orthorhombic HfO₂ (Pca2₁), Pd_Hf defect | DFT-HSE06 | distance between Pd and its nearest neighbor O in the -1 charge state 2.01 Å | palladium displacement from the lattice site in the -1 charge state 0.28 Å | distance between Pd and its nearest neighbor O in the -2 charge state 2.13 Å | palladium displacement from the lattice site in the -2 charge state 0.26 Å | distance between Pd and its nearest neighbor O in the -3 charge state 2.11 Å | palladium displacement from the lattice site in the -3 charge state 0.41 Å